BaSrPtSi (R3m), (11-20) facet, slab thickness = 10.7 Å by HSE -> density of states within about 0.2 eV of the Fermi level 0.623 states/eV per atom